## monoclinic ZrO2, Rh-for-Zr substitution, net spin 3 μB at charge +2 and 2 μB at charge +1
HSE06 results
remark: the same atoms are lower as another defect; the host also self-traps holes; from an extrapolated curve; such barriers missed their lab check, and real ones can be far lower
Marcus barrier for hole capture in charge state +1: 0.09 eV

## the third transition state in the aqueous cleavage of the Ge-Si bond of Ge(OH)2F-SiH3 (a cluster model of SiGe) by F⁻, 3 further explicit waters, etchant at 1 mol/L, associative path; at this point: H transfer
B3LYP-D4/C-PCM results
germanium–silicon separation along the bond to the leaving group: 4.156 Å
magnitude of the imaginary frequency ν‡: 130 cm-1

## Si, vacancy complexed with substitutional Ga, charge -1, spin 1, about C3v symmetry
r2SCAN on HSE06 geometries results
integrated spin density summed over all Ga sites: -0.01 electrons
integrated spin density summed over all Si sites: 2.01 electrons

## polar orthorhombic Hf0.5Zr0.5O2 (space group 29) with cation-site Y at 12.5% and compensating O vacancies on 3.12% of the O sublattice, (111) film at -2% biaxial strain, one quasi-random Hf14Zr14Y4O62 cell, single domain, axis 1 the long one and 3 along the polarization as counted from fluorite
r2SCAN+rVV10 results
remark: not checked against measurements
effective thin-film piezoelectric coefficient d33,f (substrate-clamped, along the surface normal): -2.41 pm/V

## Ge in Fd-3m, ordered substitutional alloy with Sn occupying 1/2 of the Ge sites, neutral GeSn cell of symmetry F-43m, in shear on (111) along [11-2], other stresses relaxed
PBEsol results
τ_true(γ = 21%): 3.09 GPa
τ_true(γ = 24.5%): 3.00 GPa
τ_true(γ = 28%): 2.85 GPa

## TiB2 in P6/mmm, vacancy-assisted Al migration, on Ti's site, paired with a vacancy of Ti
r²SCAN results
remark: this method missed its lab check; may not be converged with the cell's size
Ea for diffusion at constant cv: 5.57 eV

## amorphous Al2O3 with 7.2 OH per nm², O atom (bonded to C, and to Al of the surface) of intact adsorbed hexafluoroacetylacetone (enol), coverage 0.90 per nm²
r2SCAN on r2SCAN+rVV10 geometries results
remark: one small patch, and a learned potential made the glass; the surface is metastable, as it has a lower form
Bader atomic charge q(O) in the electronic ground state: -1.28 e
Bader charge of O with the core hole (hole charge included): -0.77 e
adsorbate's uptake of Bader electrons in response to core ionisation (overstates the charge transfer): 0.18

## amorphous SiO2 bearing 4.1 OH per nm², with adsorbed SOCl2, coverage 0.69 per nm², intact
ωB97M-V//r2SCAN+rVV10 results
remark: the same calculation in r2SCAN+rVV10 missed its lab check; one small patch, and a learned potential made the glass; the surface is metastable, as it has a lower form
ΔE_ads (negative means binding): -0.76 eV

## CH3CH(CH3)O/TiN(100) with mixed N/Ti termination
rev-vdW-DF2 results
shortest adsorbate-to-substrate O–Ti bond distance: 1.86 Å
carbon–carbon bond length in the adsorbate: 1.53 Å
carbon–oxygen bond length in the adsorbate: 1.40 Å

## surface step Rh(CH2CHCH2)(CO)2* + O* → Rh(CH2CHCH)(CO)2* + OH* on the (111) face of rhodium
r2SCAN+rVV10//rev-vdW-DF2 results
remark: this method puts whole depositions too far uphill; the slab's lower magnetic state isn't used
ΔE_rxn (species adsorbed separately): -0.03 eV

## H at the Σ7 symmetric tilt grain boundary of bcc Mo with boundary plane (321) and tilt axis [-111], most stable site, one solute atom per 0.93 nm²
r²SCAN results
solute-to-nearest-Mo distance for the H solute: 1.93 Å
net atomic charge of the H solute (Bader): -0.50 e
V_Vor(H solute): 11.2 Å3

## polar orthorhombic HfO2 (space group 29) with cation-site Sr at 3.12% and compensating O vacancies on 1.56% of the O sublattice, (111) film at +1% biaxial strain, one quasi-random Hf31SrO63 cell, single domain, axis 1 the long one and 3 along the polarization as counted from fluorite
r²SCAN results
remark: not checked against measurements
elastic constant C11: 327 GPa
elastic constant C22: 381 GPa
elastic constant C33: 382 GPa
elastic constant C23: 119 GPa
elastic constant C13: 91 GPa
elastic constant C12: 121 GPa

## aqueous cleavage of the In-O bond of In(OH)2(H2O)-OGa(OH)2(H2O) (a cluster model of an oxide of In, Ga, Zn or Sn, such as IGZO or ITO) by HF with H3O⁺, 3 further explicit waters, etchant at 1 mol/L, its parts already together, a path on which the metal first binds the new group
LC-ωPBE-D3(BJ)/SMD//B3LYP-D4 results
remark: this method missed its lab check; the change with temperature is unreliable; the metal has fewer neighbors than in many solids, so may react far more easily than its film; the metal may hold too few waters; ωB97M-V's barriers on metals are below measured ones; forms with a further bridge, which can be much lower, were left out
per-bond log10 TST rate (rate in s⁻¹) for 1 M preassociated etchant at T = 80 °C: 4.9

## amorphous In-Ga-Zn-O (In:Ga:Zn = 3:1:2), O atom (bonded to 1 In and 3 Zn at 1.96 to 2.07 Å), defect-free, quenched sample 5
r2SCAN with semicore states results
remark: such values missed their lab check; a learned potential made the glass
¹⁷O quadrupolar coupling constant C_Q: -3.10 MHz

## amorphous In-Ga-Zn oxide (In:Ga:Zn = 1:1:2), Zn atom (with a share of the trapped electrons; neighbours O at 1.93, 2.05 and 2.25 Å; nearest metal Ga at 2.41 Å; 4.02 Å from the defect) at interstitial H (charge -1; as a hydroxyl; nearest metals Zn at 2.3 Å, Zn at 2.3 Å, Ga at 2.5 Å, Ga at 2.8 Å and In at 3.0 Å)
HSE06 on r2SCAN geometries results
remark: such values missed their lab check; a learned potential made the glass; metals trap two of the electrons, and in HSE06 such forms are almost never as stable as charge +1
nuclear quadrupole coupling constant C_Q of ⁶⁷Zn: 30.8 MHz
ηQ: 0.85

## the gas-phase reaction Zn(OEt)2 + HF → ZnF(OEt) + EtOH
r2SCAN-D4//PBE0-D3(BJ) results
remark: not checked against measurements; the saddle lies below the separated products; the reactants first form a complex; the barrier from the reactants' complex may be much higher
one-step barrier height in enthalpy at 298 K with respect to the free reactants: -58.3 kJ mol⁻¹

## RuAl in Pm-3m, unsupported (110) film with a thickness of 1.05 nm, made, 5 atomic layers, with 7.9 H atoms/nm² adsorbed in an ordered layer on the top face, 300 K, current along [001]
RPBE on rescaled r2SCAN geometries results
remark: not checked against measurements; functionals differ widely on its moments
width-normalised ballistic conductance for a chemical potential shift of -0.2 eV: 14.7 G₀/nm
width-normalised ballistic conductance for a chemical potential shift of -0.1 eV: 14.9 G₀/nm
width-normalised ballistic conductance for a chemical potential shift of +0.1 eV: 13.6 G₀/nm
width-normalised ballistic conductance for a chemical potential shift of +0.2 eV: 13.3 G₀/nm

## monoclinic HfO2, O vacancy complexed with a F-for-O substitution, on the O site with 4 Hf neighbours at a mean 2.20 Å and the O site with 3 Hf neighbours at a mean 2.08 Å, net spin 1 μB at charge +2 and 0 μB at charge +1, in a metastable form at charge +2
HISS results
remark: the pair isn't bound at some charges; the host also self-traps holes; such barriers missed their lab check, and real ones can be far lower
classical hole capture barrier at charge +1 from the configuration coordinate diagram: 2.30 eV
Marcus barrier for hole capture in charge state +1: 2.09 eV

## amorphous InGaZnO4, Zn atom (bonded to 6 O; to 4 O without the defect; 3.64 Å from the defect) at interstitial H (charge -1; as H on metal; nearest metals In at 1.8 Å, In at 1.9 Å, Ga at 3.1 Å, Ga at 3.2 Å and Zn at 3.4 Å)
r²SCAN results
remark: such values missed their lab check; a learned potential made the glass; usually not the lowest form at this charge; includes a lasting rearrangement of the glass
nuclear quadrupole coupling constant C_Q of ⁶⁷Zn: -12.0 MHz
ηQ: 0.59

## H_i point defect near the interface of a-Al2O3 on a-SiO2, 1.5 Å into the amorphous SiO2 from interface 2, bonded to 1 O at charge +1, bonded to 1 Al at charge -1
HSE06 results
remark: one site in one model; a metastable level; the H stays a proton, with its electrons on the stack's own atoms; this method missed its lab check; includes rebonding
vertical transition level relative to the a-Al2O3 valence band maximum, q = 0 → -1: 5.66 eV
reorganization energy in the final charge state, q = 0 → -1: 2.95 eV
vertical transition level relative to the a-Al2O3 valence band maximum, q = -1 → 0: 0.11 eV
reorganization energy in the final charge state, q = -1 → 0: 2.60 eV
ΔQ (0/-1): 11.9 amu^½ Å

## MeCHO adsorbed on Si0.5Ge0.5(100)-(2×1), with one H on each dimer atom, coverage 0.82 per nm², intact
HSE06-D3//r2SCAN+rVV10 results
remark: not checked against measurements; one random arrangement of the alloy; at best metastable, as a reacted form is lower in r2SCAN+rVV10
ΔE_ads (negative means binding): -0.32 eV

## an isolated pair of neutral Rb and Cs atoms, lowest electronic state found, spin-unrestricted
scalar-relativistic r2SCAN results
expectation value of S² at a separation of 0.35 Å: 2.00
expectation value of S² at a separation of 0.4 Å: 2.01
expectation value of S² at a separation of 0.45 Å: 0.00
expectation value of S² at a separation of 0.5 Å: 2.01
expectation value of S² at a separation of 0.6 Å: 1.80
expectation value of S² at a separation of 0.7 Å: 0.00

## Ge-doped 3C-SiC (F-43m) with 6.25% of the C sites substituted (3.0×10²¹ cm⁻³), periodic array of neutral dopants, at the undoped r2SCAN lattice, no spin-orbit coupling
LAK on r2SCAN geometries results
remark: not checked against measurements
valence band edge shift due to doping (lowest split component): -0.674 eV
spectral weight carried by the lowest component of the split valence band maximum: 41 %
doping shift ΔEv of the second-lowest-energy component of the split VB edge: 0.702 eV
weight of the second-lowest split VBM level in the spectral function: 55 %

## clean W(110), Cl atom (bonded to 3 W of the surface) of reacted ClF3 (split into Cl (on W) and 3 × F (on W)), coverage 0.88 per nm²
r2SCAN+rVV10 results
remark: other products may be lower
minimum adsorbate–substrate bond length d(Cl–W): 2.48 Å
longest Cl–W(surf) bond length: 2.59 Å
perpendicular height above the outermost heavy atom of the adsorbate-free substrate: 1.9 Å